compound  space group  case  functional  remark  result
ScCd3  P63/mmc, no. 194  neutral Cd on the Sc site (Cd_Sc), 24-atom supercell  r2SCAN  -  N(E) within ~0.4 eV of E_F 0.507 states/eV per atom
MoN  P63/mmc  neutral Mo vacancy (site 2 of 2), 32-atom cell  PBEsol  -  N(E) within ~0.4 eV of E_F 0.399 states/eV per atom
Mn2Co21B6  Fm-3m  Pt substituting for Co (12-fold site), 1 in 21  PBEsol  -  N(E) within ~0.4 eV of E_F 1.157 states/eV per atom; spin polarization near E_F -19.72 %; net spin magnetic moment per cell 23.88 μB; highest spin magnetic moment among all atomic sites 2.558 μB
VWN2  Imm2, no. 44  Ni-for-vanadium substitution (Ni_V), substituted fraction x = 1/8  PBEsol  -  N(E) within ~0.4 eV of E_F 0.415 states/eV per atom
Nb3W2C2N3  P3m1  neutral O interstitial, 40-atom cell  PBE  -  N(E) within ~0.4 eV of E_F 0.174 states/eV per atom
Ti2NbTa2C5  R3m  P substituting for C (site 3 of 5), 20% P  SCAN  -  N(E) within ~0.4 eV of E_F 0.404 states/eV per atom
SrPd2Ge2  I4/mmm  -  PBE  -  N(E) within ~0.4 eV of E_F 0.544 states/eV per atom
PbGeCSi  R3m, no. 160  -  PBE  -  N(E) within ~0.4 eV of E_F 0.099 states/eV per atom
δ′-NbN  P63/mmc, no. 194  neutral N vacancy (V_N), 36-atom supercell  r2SCAN  -  N(E) within ~0.4 eV of E_F 0.254 states/eV per atom
HfZrAu3In3  Fmm2, no. 42  -  PBE  -  N(E) within ~0.4 eV of E_F 0.618 states/eV per atom; E_mix (ref. Zr2Au3In3 and Hf2Au3In3, both P-4m2) -0.317 meV atom⁻¹
Ba4BiAs  Cmcm  -  r²SCAN+D3(BJ)  -  N(E) within ~0.4 eV of E_F 0.530 states/eV per atom
NbW3Se8  Pmm2, no. 25  neutral Se vacancy (V_Se) (site 1 of 4), 24-atom supercell  rVV10  -  N(E) within ~0.4 eV of E_F 0.216 states/eV per atom
Si4Ge3Sn  P3m1  P substituting for Ge (site 1 of 3), 1 in 12  r2SCAN  -  N(E) within ~0.4 eV of E_F 0.154 states/eV per atom
NbWAl10  P312, no. 149  Ge-for-Al substitution (Ge_Al) (site 2 of 5), substituted fraction x = 1/30  r2SCAN  doubtful: the average over energy may be far from the value at the Fermi level itself, and can even change the other way  N(E) within ~0.4 eV of E_F 0.228 states/eV per atom
Hf3ZrN4  P4/mmm, no. 123  -  PBEsol  -  N(E) within ~0.4 eV of E_F 0.310 states/eV per atom
TiPtS4  P-3m1, no. 164  Ga-for-Ti substitution (Ga_Ti), substituted fraction x = 1/4  GFN1-xTB (tight binding)  -  N(E) within ~0.4 eV of E_F 0.432 states/eV per atom